{"formula": "Rb₆AsBi", "sg": "P-6m2", "xc": "DFT (r2SCAN)", "volume [A^3/atom]": 47.6}
{"formula": "LiTaRuSi", "sg": "F-43m", "xc": "DFT (r2SCAN)", "volume [A^3/atom]": 13.6}
{"formula": "Cs₄Au₂AsBi", "sg": "Amm2", "case": "neutral arsenic vacancy, 32-atom cell", "xc": "hybrid DFT (HSE06)", "computed occupied-unoccupied gap [eV]": 0.000, "largest atomic spin magnetic moment [μB]": 0.039}
{"formula": "Ga₆Te₅Se", "sg": "Cm", "xc": "DFT (LDA)", "remark": "doubtful: it includes the strain energy of another functional's geometry", "formation energy from the elements [eV atom⁻¹]": -0.32}